DFT results

Calculations on HI adsorbed on Ru(0001) with an I precoverage of 5.9 nm⁻² (lateral cell area: 1.02 nm²) with RPBE//rev-vdW-DF2 (remark: the same calculation in rev-vdW-DF2 missed its lab check on clean surfaces; an adsorbed state may be short-lived) yield a change in adsorption energy relative to the clean surface (positive = weaker binding) of 0.34 eV.